crystal	case	method	remark	smallest bonded Ru–Ru distance [Å]	largest bond length d(Ru–Ru) [Å]	d_min(Ru_surf–C_ads) [Å]	longest Ru–C bond length to the adsorbate [Å]
Ru(0001)-(2×2) with 0.25 ML of O in hcp sites	surface Ru atom (bonded to 9 Ru, and to 2 C of the adsorbate; 1.2 Å below the adsorbate-free surface's top heavy atom) beside the adsorbed product of the step RuCp2 → C10H9Ru* + H* (RuCp2 dissociates at a C-H bond of a ring), adsorption density 0.99 nm⁻²	r2SCAN+rVV10	the product may have lower forms	2.57	2.73	2.49	2.56